r²SCAN run on 4H-SiC, Ti_{Si}-O_{C} complex, 4H polytype, charge -1, Cs symmetry, atom: the defect's O, with 2 Si and 1 Ti as neighbours finished: on-site force constant (stiffest axis, with all other atoms held) = 34.2 eV/Å², on-site force constant (middle axis, with all other atoms held) = 18.7 eV/Å², on-site force constant (softest axis, with all other atoms held) = 6.18 eV/Å²
r²SCAN run on AlN, Si_{Al}-C_{N} complex, charge +1, Cs symmetry, atom: the defect's C, with 1 Si and 3 Al as neighbours finished: on-site force constant (stiffest axis, with all other atoms held) = 27.2 eV/Å², on-site force constant (middle axis, with all other atoms held) = 15.4 eV/Å², on-site force constant (softest axis, with all other atoms held) = 13.1 eV/Å²